First-principles data

Within dielectric-dependent range-separated hybrid r2SCAN, Si_W–V_S complex in free-standing monolayer 2H-WS₂ (remark: such values missed their lab check) is found to have a (+1/0) donor level above the valence band of 0.56 eV, a (+1/0) donor level below the conduction band of 2.37 eV, an ε(+1/0) vs. vacuum of -5.87 eV, a (0/−1) acceptor level above the valence band of 1.87 eV, a (0/−1) acceptor level below the conduction band of 1.06 eV and an ε(0/-1) vs. vacuum of -4.56 eV. solid Co2(C11H28Si4)(CO)6 (C11H28Si4 has SMILES C#C[Si]([Si](C)(C)C)([Si](C)(C)C)[Si](C)(C)C) (molecular solid, Pbca (No. 61), 8 formula units per unit cell) was studied in rev-vdW-DF2, where its mass density equals 1.408 g/cc, its length of the shortest crystallographic axis equals 12.580 Å, its second-shortest cell length equals 14.252 Å and its maximum lattice parameter, max(a, b, c) equals 29.398 Å.